Within harmonic transition-state theory on RPBE//rev-vdW-DF2, SiH2I2(ads) → SiH2I(ads) + I(ads) on Si-terminated IrSi(011), axes b < a < c, at an F precoverage of 5.1 nm⁻² (1.57 nm² cell) (remark: any barrier to entering the layer is left out) is found to have a log10 γ (reaction probability per gas-phase collision with the surface, no blocking by the layer, 300 °C) of -17.3.
Within HSE06, a near-interface F-decorated C_Si defect in the polar-face SiO2/4H-SiC stack (3.2 Å into the 4H-SiC from interface 1, the Si face, (0001), of 4H-SiC against SiO2) (remark: one site in one model; its depth differs with its charge) is found to have a total spin moment in charge state 0 of 1 μ_B and a Hirshfeld spin population of the most spin-polarized atom, C, charge state 0 of 0.47 μ_B.
the gas-phase ion-pair formation e⁻ + NbHEt4 → NbEt4⁺ (rearranged) + H⁻ + e⁻ was studied in PBE0-D3(BJ)//ωB97X-D3(BJ) (remark: not checked against measurements), where its thermochemical threshold E_th(0 K) equals 7.30 eV.
Intact adsorbed acetic acid on bare anatase TiO2(101) (coverage 0.86 per nm²) was studied in r²SCAN on r²SCAN+rVV10 geometries, where its adsorbate-induced vacuum level shift relative to the adsorbate-free surface equals -0.64 eV.
An ordered monolayer of the carboxylic acid C7HF5O2 (R-COOH → RCOO* + ½ H2, R = pentafluorophenyl) on bare Ta(110) was studied in optB88-vdW on rev-vdW-DF2 geometries (remark: not checked against measurements; a small difference, which magnifies errors; at one density or more, a carboxylate has bent over, and binds through its carbon too), where its reaction energy per additional molecule as coverage goes from 3.26 to 3.72 nm⁻² (negative if favourable) equals -2.1 eV and its reaction energy per additional molecule as coverage goes from 3.72 to 4.35 nm⁻² (negative if favourable) equals -3.5 eV.
Within r²SCAN+rVV10, the ligand transfer F* + Al(CH3)3 → CH3* + AlF(CH3)2, which hands CH3 to a top Al atom (originally bonded to 5 F) on amorphous AlF3 model (1.39 nm² cell) (remark: not checked against measurements; one site of one small amorphous model) is found to have a lowest bound-state energy found, referenced to the separated reactants of -2.58 eV and a ΔE_reaction, most strongly bound state found to noninteracting products of 2.36 eV.
As on Si's site next to P on C's site in 4H-SiC [P63mc] (on the hexagonal site of C and the quasi-cubic site of Si, net spin 0 μB at charge +2 and 1 μB at charge +1, in a metastable form at charge +2) was studied in r²SCAN + one-dimensional multiphonon theory with HSE06 coupling (remark: the same atoms are lower as another defect; one charge is never the lowest (negative U); the pair isn't bound at some charges; from an extrapolated curve; near or past the s-wave limit, so it only shows fast capture; such values missed their lab check badly, and real capture can be far faster), where its direct MPE electron capture cross section at 300 K (initial charge +2) equals 1e-12 cm².
Within ωB97M-V//ωB97X-D3(BJ), the gas-phase dissociation MoCl5(OSiMe3)⁻ → MoCl5 + OSiMe3⁻ (remark: not checked against measurements; far from the other functionals) is found to have a dissociation energy (T = 0 K) of 4.18 eV.
Within HSE06 on r²SCAN geometries, a Ga atom (bonded to 6 O; 3.93 Å from the defect) at an O vacancy with one H 2.5 Å away (charge -1; as H on metal; the missing O was bonded to 1 Ga and 2 Zn; the metals nearest to the vacant site are Ga at 1.6 Å, Zn at 1.7 Å, Zn at 2.2 Å, Ga at 2.9 Å and Ga at 3.3 Å) in Ga-Zn-O in the amorphous phase (Ga:Zn at. ratio 1:1) (remark: such values missed their lab check; a learned potential made the glass; metals trap two of the electrons) is found to have a nuclear quadrupole coupling constant C_Q of ⁷¹Ga of 14.7 MHz.
Within r²SCAN+rVV10 on rev-vdW-DF2 geometries, an ordered monolayer of the phosphonic acid C2H7O3P (R-PO(OH)2 → RPO3H* + ½ H2, R = ethyl) on pristine (111) facet of Au (3.92 molecules per nm², 2 per cell) (remark: not checked against measurements; without the herringbone reconstruction) is found to have a reaction energy per molecule relative to the uncoated surface and gas-phase molecules (negative = favorable) of -0.66 eV and a work function of the surface without the monolayer of 5.30 eV.
Mg on Hf's site near the interface of amorphous HfO2 on amorphous InGaZn4O7 (0.7 Å into the amorphous HfO2 from interface 1, at a site bonded to 5 O) was studied in TASK (remark: one site in one model; a metastable level in HSE06; involves a charge at which the stack's own anions bond to each other; not converged with the cell's size; the same calculation in HSE06 missed its lab check), where its (+2/+1) charge transition level above the VBM of amorphous InGaZn4O7 equals 0.54 eV.
An ordered monolayer of the alcohol C10H5F17O (R-OH → RO* + ½ H2, R = 1H,1H,2H,2H-perfluorodecyl) on bare Co(0001) (3.17 molecules per nm², 1 per cell) was studied in rev-vdW-DF2, where its gauche defect count of the molecular tails equals 0 per cell, its avg. no. of bonds to substrate equals 3 per molecule and its mean bond length between adsorbate O and surface Co equals 2.00 Å.